First-principles data

At the DFT (PBE) level, sodium cyanate (P31, #144) shows a total magnetic moment per atom of 0.0 μ_B/atom.
According to DFT (r2SCAN), Li5Zn6Sc3S13 (P3m1) has a total magnetic moment per atom of 0.0 μ_B/atom.
According to r2SCAN+rVV10, RhAgP2Se6 (P2/c, #13) has a total magnetic moment per atom of 0.0 μ_B/atom.
At the DFT (r2SCAN) level, GdCl3 (P63/mmc) shows a total magnetic moment per atom of 1.8 μ_B/atom. Experimentally, GdCl3 (P63/m) has a saturation moment per atom of 1.75 μB.
At the r2SCAN+rVV10 level, Hg4CdO5 (Ama2) shows a total magnetic moment per atom of 0.0 μ_B/atom.
According to DFT (r2SCAN), inverse trirutile WV2O6 has a total magnetic moment per atom of 0.0 μ_B/atom.
According to HSEsol, TlAu3Rb2 (Pmma, #51) has a total magnetic moment per atom of 0.0 μ_B/atom.
At the DFT (r2SCAN) level, TcNaSi2O6 (C2/c, #15) (remark: the magnetic order is undecided) shows a total magnetic moment per atom of 0.2 μ_B/atom.
At the DFT (r2SCAN) level, LiBrF4 (P-1) shows a total magnetic moment per atom of 0.0 μ_B/atom.
At the DFT (PBE) level, NbBaLiO4 (Cc, #9) shows a total magnetic moment per atom of 0.0 μ_B/atom.
According to r2SCAN+rVV10, potassium tellurate (I4/mmm, #139) has a total magnetic moment per atom of 0.0 μ_B/atom.
According to DFT (PBE), FeCrAs (P-62m, #189) has a total magnetic moment per atom of 0.0 μ_B/atom.
At the DFT (r2SCAN) level, Pt3Mg5Nd (Amm2, #38) (remark: 4f moments left out) shows a total magnetic moment per atom of 0.0 μ_B/atom.
At the r2SCAN+U level, Co2Li3O5 (P-1, #2) shows a total magnetic moment per atom of 0.1 μ_B/atom.
According to DFT (r2SCAN), UCr2O6 (P-31m, #162) has a total magnetic moment per atom of 0.0 μ_B/atom.
At the r2SCAN+D4 level, LaMoSbO6 (P-421m) shows a total magnetic moment per atom of 0.0 μ_B/atom.